- bare (010) face of beta-Ga2O3, surface Ga atom (bonded to H and 3 O; 0.1 Å above the adsorbate-free surface's top heavy atom) beside reacted H2 (split into H (on Ga) and H (on O)), adsorbate coverage of 0.73 per nm²: HSE06 ΔSCF on r2SCAN+rVV10 geometries (remark: its lab check passed, but had no case like this; the surface is metastable, as it has a lower form; other products may be lower) EB(Ga 2p3/2) − EB(substrate Ga 2p3/2) -0.85 eV
- Si0.5Ge0.5(100)-(2×1) with the dangling bond of every dimer atom saturated by one Cl, Ga atom (in C4H10Ga; bonded to 2 C, and to 2 Cl of the surface) of reacted GaEt3 (split into C4H10ClGa (with Cl from the slab, on Cl) and C2H5 (on Ge)), adsorbate coverage of 0.82 per nm²: HSE06 ΔSCF on r2SCAN+rVV10 geometries (remark: not checked against measurements; one random arrangement of the alloy; other products may be lower) core-electron binding-energy shift, Ga 2p3/2, relative to Ga bonded to 3 C in GaEt3 gas 0.10 eV
- clean (100)-oriented MgO surface, Ga atom (bonded to 3 C, and to O of the surface) of intact adsorbed GaEt3, adsorbate coverage of 0.71 per nm²: r2SCAN ΔSCF on r2SCAN+rVV10 geometries (remark: not checked against measurements) core-electron binding-energy shift, Ga 2p3/2, relative to Ga bonded to 3 C in GaEt3 gas -2.08 eV, initial-state part of the Ga 2p3/2 shift (relative to Ga bonded to 3 C in gaseous GaEt3) -1.05 eV, final-state (screening) part of the Ga 2p3/2 shift (relative to Ga bonded to 3 C in gaseous GaEt3) -1.03 eV
- bare GaN(10-10), surface Ga atom (bonded to 3 N, and to F of the adsorbate; 0.1 Å above the adsorbate-free surface's top heavy atom; one of 2 alike) beside reacted SF6 (split into F3S (on N), F (on N) and 2 × F (on Ga)), coverage 1.01 per nm²: r2SCAN ΔSCF on r2SCAN+rVV10 geometries (remark: its lab check passed, but had no case like this; other products may be lower) EB(Ga 2p3/2) − EB(substrate Ga 2p3/2) 0.43 eV, Ga 2p3/2 BE shift from the substrate line (initial-state part only) -0.11 eV, Ga 2p3/2 final-state shift vs. the substrate line 0.54 eV
- bare Cu(111), Ga atom (bonded to 3 Cu of the surface) of reacted GaI3 (split into GaI (on Cu) and 2 × I (on Cu)), coverage 1.14 per nm²: PBEsol ΔSCF on r2SCAN+rVV10 geometries (remark: not checked against measurements; other products may be lower) Ga 2p3/2 BE shift from Ga with 3 bonded I neighbors in GaI3 vapor (WF of the adsorbate-free surface added) -3.43 eV
- silanol-terminated SiO2 (α-cristobalite, (101) face) with 4.9 single ≡Si–OH sites per nm², Ga atom (bonded to 3 C, and to O of the surface) of intact adsorbed Ga(iPr)3, adsorbate coverage of 0.61 per nm²: r2SCAN ΔSCF on r2SCAN+rVV10 geometries (remark: not checked against measurements) core-level Ga 2p3/2 binding-energy shift (relative to Ga bonded to 3 C in gaseous Ga(iPr)3) -1.15 eV, initial-state part of the Ga 2p3/2 shift (relative to Ga bonded to 3 C in gaseous Ga(iPr)3) -0.55 eV, final-state (screening) part of the Ga 2p3/2 shift (relative to Ga bonded to 3 C in gaseous Ga(iPr)3) -0.60 eV
- β-Si3N4(0001) with 6.0 OH and 6.0 NH per nm², Ga atom (bonded to 3 C, and to O of the surface) of intact adsorbed GaMe3, coverage 0.67 per nm²: r2SCAN ΔSCF on r2SCAN+rVV10 geometries (remark: not checked against measurements; the surface is metastable, as it has a lower form) Ga 2p3/2 XPS chemical shift vs. Ga bonded to 3 C in gas-phase TMGa -1.17 eV, initial-state part of the Ga 2p3/2 shift relative to Ga bonded to 3 C in gaseous GaMe3 -0.19 eV, gallium 2p3/2 core-level shift, final-state component, relative to Ga bonded to 3 C in gaseous trimethylgallium (TMGa) -0.98 eV